Calculated properties

With ωB97M-V//ωB97X-D3(BJ), we obtain for the gas-phase dissociative electron attachment e⁻ + TaF5(NCMe) → TaF4(NCMe)⁻ + F (NCMe: acetonitrile) (remark: not checked against measurements) a thermochemical threshold at 0 K of 4.36 eV.
Calculations on the aqueous cleavage of the Ge-N bond of Ge(OH)3-NHGeH3 (a cluster model of germanium oxynitride) by OH⁻ (3 further explicit waters, etchant at 1 mol/L, associative path) with ωB97M-V/SMD//B3LYP-D4 (remark: this method missed its lab check) yield a Gibbs free energy of the reactant complex relative to the separated reactants at 25 °C of 3.9 kJ mol⁻¹, a Gibbs free energy of the first transition state (Ge-O bond formation and H transfer) relative to the separated reactants at 25 °C of 31.9 kJ mol⁻¹, a relative Gibbs energy of intermediate 1 (adduct, 25 °C, separated reactants = 0) of -5.2 kJ mol⁻¹, a relative Gibbs energy of TS2 (hydrogen transfer, 25 °C, separated reactants as zero) of 23.1 kJ mol⁻¹, a free energy of intermediate 2 (an adduct) with respect to the isolated reactants at 25 °C of 7.1 kJ mol⁻¹ and a relative Gibbs energy of the third transition state (hydrogen transfer, 25 °C, separated reactants = 0) of 12.3 kJ mol⁻¹.